At the r2SCAN+rVV10 level, C13H9N3O [Cc] shows an average C Bader charge of 0.18 e, an average H Bader charge of 0.15 e, an average O Bader charge of -1.22 e and an average N Bader charge of -0.81 e.
At the r2SCAN+U level, LiWO3 [C2/m] shows a formation energy per atom of -2.20 eV per atom.
At the HSE06 level, Li3MnCr2Se6 [C2/m] shows a computed bandgap of 0.00 eV.
According to r2SCAN, TlPbIrO4 [Imma] has a plasma energy of 1.13 eV, an rms Fermi velocity ⟨v_F²⟩^(1/2) of 2.73 ×10⁵ m/s, an electrical resistivity times electron MFP of 122 ×10⁻¹⁶ Ω m², a smallest principal plasma frequency of 0.76 eV, a maximum Drude plasma frequency of 1.47 eV and a ρλ product along the best axis of 75.1 ×10⁻¹⁶ Ω m².
At the r2SCAN+rVV10 level, Pb6Sb2AsI3 [C2/m] shows a DOS at EF with SOC of 0.04 per eV per atom.
At the r2SCAN level, YPd2Sb2 [P4/nmm] shows a lightness in the CIE L*a*b* color space of 78, an a* (CIELAB colour) of -1, a CIELAB yellow-blue coordinate b* of 6 and a CIE 1976 a,b chroma of 6.
At the r2SCAN level, Ca2YInO [P4/mmm] shows an incompressibility of 67 GPa.
At the r2SCAN+rVV10 level, PbPdBr6 [C2/c] shows an average Pb Bader charge of 1.24 e, an average Pd Bader charge of 0.70 e and an average Br Bader charge of -0.32 e.
At the r2SCAN+rVV10 level, La6SiAs2Se3 [C2/m] shows a Bader volume averaged over La sites of 23.4 Å^3, a Bader volume averaged over Si sites of 35.6 Å^3, a Bader volume averaged over As sites of 35.0 Å^3 and a Bader volume averaged over Se sites of 34.3 Å^3.
According to r2SCAN, CsTlRhF6 [P312] has a Rh-projected spin moment magnitude from a calculation with spin-orbit coupling of 0.39 Bohr magnetons.
At the r2SCAN+U shifted to the HSE06 gap level, ordered Sr0.5Ca0.5MnO3 [Cmmm] shows a real part of the refractive index for E ∥ a at 589 nm of 2.93, a refractive index n along [010] at λ = 589 nm of 3.09 and an index of refraction along c at a wavelength of 589 nm of 2.94.
According to r2SCAN, Pd12Pt6Sn [R-3] has a Pt-projected spin moment magnitude from a calculation with spin-orbit coupling of 0.00 Bohr magnetons and a total spin moment M_spin with spin–orbit coupling (SOC) of 0.00 μB per formula unit.
At the r2SCAN+rVV10 level, Ba3Po2Se [P-3m1] shows an electron DOS effective mass of 0.98 m₀, a NC (300 K) of 2.4e+19 cm⁻³, an energy separation to the next conduction band of 1.20 eV, a mh of 0.67 m₀, a density-of-states mass md* for holes of 1.1 m₀ and an effective density of states in the valence band at 300 K of 3e+19 cm⁻³.
According to r2SCAN, BaMgAsF [P4/nmm] has an electric field gradient Vzz at F of 0.22 ×10²¹ V/m² and a F quadrupolar asymmetry parameter ηQ of 0.00.
According to r2SCAN, La2YCoIn [P4/mmm] has a real part of the dielectric function at 633 nm of 0.58 and an ε″(633 nm) of 16.
According to r2SCAN, Sr2RhPd3As4 [P-4m2] has an imaginary part of the interband dielectric function at 0.5 eV of 60, an imaginary part of the interband dielectric function at 0.75 eV of 37, an imaginary part of the interband dielectric function at 1 eV of 28, an imaginary part of the interband dielectric function at 1.25 eV of 22, an imaginary part of the interband dielectric function at 1.5 eV of 20 and an imaginary part of the interband dielectric function at 2 eV of 9.0.